DFT results

optB88-vdW//rev-vdW-DF2 run on the reaction CCHCHCHCC* + O* → CCHCCHCC* + OH* on Ru(10-15) (remark: not checked against measurements) finished: ΔE of reaction with adsorbates at infinite separation = 1.02 eV
rev-vdW-DF2 run on SiH2F2* dissociation to SiH2F* + F* at the (111) surface of molybdenum (remark: not checked against measurements) finished: ΔE of reaction with adsorbates at infinite separation = -1.13 eV